Computed values

Task: estimate the MACE-MPA-0 (machine-learned potential) result for Ti8Al2CN5 [P-3m1].
Answer: formation energy from the elements -1.39 eV per atom